Q: What does TPSS give for cubic HfIn₃N₄ (space group Pm3̄m, cubic) (under biaxial strain of +0.8% in the (110) plane)?
A: The atomic volume is 13 A^3/atom.

Task: estimate the DFT-HSE06 result for VTiSiGe3 (space group C2) (remark: doubtful: it includes the strain energy of another functional's geometry).
Answer: formation energy from the elements -0.3 eV per atom

Q: What does BLYP give for cubic aluminum orthoniobate (space group F4̄3m, cubic) (using the AlVO₄ cell parameters)?
A: The calculated direct band gap is 5.165 eV.

Q: What does HSEsol give for trigonal W₂Ti₂S₇Se (space group P3m1, trigonal) (under biaxial strain of +3% in the (0001) plane)?
A: The electronic DOS in a window of about ±0.4 eV centered on the Fermi energy is 0.215 states/eV per atom.